DFT results

According to HSE06, Ca2LaO6Ru (Pc) has a computed lowest direct bandgap of 2.84 eV and a computed band gap in the presence of spin-orbit coupling of 2.66 eV. According to r²SCAN, Pd3Se4 (C2/m) has a majority-minus-minority spin polarisation of the current of 0.00 %, a lowest Drude plasma frequency in any crystal direction of 1.96 eV, a maximum plasma frequency over all directions of 3.20 eV, a ρ0λ of 32.4 10⁻¹⁶ Ω m², a (ρλ)_min (best transport axis) of 23.8 10⁻¹⁶ Ω m² and a highest ρλ among the transport axes of 46.8 10⁻¹⁶ Ω m². According to r²SCAN, with independent particles, Nb6Sn6Tb (P6/mmm) has an extinction coefficient k of the film at 365 nm of 2.51 and a real part of the film's complex refractive index at 365 nm of 2.90. According to r²SCAN+rVV10, O8Sr3V2 (R-3) (treated as non-magnetic) has an E_form of -3.18 eV/atom. At the r²SCAN level, Ac2HgO2 (I4/mmm) shows a B0 of 54 GPa. According to r²SCAN, Cr4S8Si (F-43m) has a largest atomic magnetic moment of 2.58 μ_B, a μ_0M_s of 0.00 T and an energetic preference for ferromagnetism over the lowest-lying alternative ordering of -15 meV per magnetic atom. According to r²SCAN+rVV10, LaSe2Tl (R-3m) has a magnetization M of 0.00 μB per atom. At the r²SCAN+U level, LiWP2O7 (C2) shows a magnetization M of 0.00 μB per atom. According to a model fitted to full electron-phonon transport (PBEsol, on bands fitted to HSE06's), CdCu2S2Se2Si (C2) has a (S²σ)_max for electrons of 7.4 μW/(cm K²). At the r²SCAN level, C2V5(11-1) (C2/c) shows a surface formation energy of 2.96 J/m². At the AMSET without the carriers' screening of phonons (r²SCAN's bands fitted to HSE06's, with spin-orbit coupling) level, In2SiTe (I-42d) (temperature: 600, bands: hse06, carriers: electrons, doping: 19) shows a relative contribution of polar optical phonons to electron scattering in the pure crystal at 600 K of 92 %, a Fröhlich scattering rate for electrons in the pristine material at 600 K of 21.3 per ps and a thermoelectric power from AMSET for 10¹⁹ electrons/cm³ at 600 K of -127 μV K⁻¹. At the r²SCAN level, C2OZr4(001) (C2/m) shows an E_vac − EF of 3.47 eV. According to r²SCAN, MnCo5Ga4 (R-3m) has a cell volume per atom of 11.7 A^3/atom. At the r²SCAN+U level, Ca2H6MnO6 (P2_1/c) shows a cell volume per atom of 9.1 A^3/atom. According to r²SCAN, Cd2HfO4 (C2/m) has a shear modulus G of 35 GPa and a Young's modulus of 94 GPa. According to DD-r²SCANH with spin-orbit coupling, Ag2CdSiS4 (Pmn21) has a smallest vertical gap relative to the band gap Eg, both from DD-r2SCANH of 0.00 eV. At the r²SCAN+U level, O11Si4V2 (P-1) shows a shear modulus G of 53 GPa and a Young's modulus of 135 GPa. According to r²SCAN, Fe4Ni3 (P-1) has a computed band gap of 0.00 eV. At the G₀W₀@r²SCAN level, CaO (F-43m) shows a computed min. direct gap (G0W0, incl. SOC) of 5.93 eV and a computed ΔEg (direct minus fundamental, SOC-corrected G0W0) of 0.54 eV. At the Boltzmann equation in r²SCAN, with Sr's mass set to 124.9 level, Sr-åkermanite (Sr2MgSi2O7) (P-421m) (temperature: 300, mass of: Sr, mass: 124.9) shows an average lattice thermal conductivity at room temperature (BTE, r2SCAN) with the atomic mass of one element changed of 2.55 W/(m K), a largest eigenvalue of κ_lat (r2SCAN, phonon BTE, T = 300 K, one element's mass altered) of 2.86 W/(m K), a lattice thermal conductivity along the least conductive direction at room temperature (BTE, r2SCAN, one element's atomic mass modified) of 1.93 W/(m K), a lattice thermal conductivity anisotropy κ_max/κ_min at room temperature with one element's mass changed (BTE, r2SCAN) of 1.48, an orientationally averaged lattice thermal conductivity κl at room temperature with monoisotopic elements and mass substitution on one species (Peierls–Boltzmann equation, r2SCAN) of 2.57 W/(m K) and a mean fractional linewidth ⟨Γ/ω⟩ at room temperature from the phonon BTE (r2SCAN, one element assigned a different mass) of 3.08 %. According to Boltzmann equation in r²SCAN, GaLaTe2 (R-3m) (temperature: 300) has an average frequency-normalised phonon linewidth at room temperature (Boltzmann transport, r2SCAN) of 12.64 %. According to r²SCAN, with independent particles, Fe2Ge2Y (I4/mmm) has an extinction coefficient k of the film at 365 nm of 1.91 and a real part of the film's complex refractive index at 365 nm of 2.66. At the r²SCAN level, BeSe2Zn(112) (P-4m2) shows a valence band maximum below the vacuum level of 6.07 eV. At the HSE06 level, AlInMgS4 (P3m1) shows a computed band gap of 2.50 eV.